First-principles data

Crystal  Case  Functional  Remark  Shortest Sn-H distance (center to ligand) [Å]  Longest Sn-H distance (center to ligand) [Å]  Sn-N distance [Å]  Smallest H-Sn-H angle [degrees]  Largest H-Sn-H angle [degrees]  Smallest H-Sn-N angle [degrees]
gaseous SnH3(NH2)  name: amidotrihydridotin  ωB97X-D3(BJ)  -  1.699  1.711  2.027  110  112  106
gaseous SnH3(NH2)⁻  doublet, anion of: amidotrihydridotin  ωB97X-D3(BJ)  the ion is at best metastable  1.751  1.853  2.232  96  103  95